Calculations on a slab model of the orthorhombic Pca21 ZrO2 (100) surface (free-standing, 6 cation layers) (polar axis c, with 2 HCl taken up on each face per 26 Å² cell) with r2SCAN+rVV10 (remark: not checked against measurements) yield an effective coordination number in cation layer 1 (counted from the surface, mean of both faces) of 6.4, an effective coordination number in cation layer 2 (counted from the surface, mean of both faces) of 6.6 and an effective coordination number in cation layer 3 (counted from the surface, mean of both faces) of 6.7.

Calculations on a free-standing HfO2 slab (parent phase: monoclinic P21/c, orientation: (-101), cation layers: 16) (bare) with r2SCAN+rVV10 (remark: not checked against measurements) yield an effective coordination number in cation layer 1 (counted from the surface, mean of both faces) of 5.0, an effective coordination number in cation layer 2 (counted from the surface, mean of both faces) of 6.8, an effective coordination number in cation layer 3 (counted from the surface, mean of both faces) of 6.7, an effective coordination number in cation layer 4 (counted from the surface, mean of both faces) of 6.8, an effective coordination number in cation layer 5 (counted from the surface, mean of both faces) of 6.8 and an effective coordination number in cation layer 6 (counted from the surface, mean of both faces) of 6.8.

Calculations on a slab model of the orthorhombic Pca21 Hf0.5Zr0.5O2 (001) surface (free-standing, 6 cation layers) (polar axis c, Hf and Zr in alternate planes, at -3% biaxial strain, bare, faces named by its polarization as cut) with r2SCAN+rVV10 (remark: not checked against measurements; the film left that phase as it relaxed, and what it became depends on the search) yield an effective coordination number in cation layer 1 (counted from the polarization's positive face) of 4.7, an effective coordination number in cation layer 2 (counted from the polarization's positive face) of 5.8, an effective coordination number in cation layer 3 (counted from the polarization's positive face) of 6.2, an effective coordination number in cation layer 4 (counted from the polarization's positive face) of 6.2, an effective coordination number in cation layer 5 (counted from the polarization's positive face) of 5.8 and an effective coordination number in cation layer 6 (counted from the polarization's positive face) of 4.7.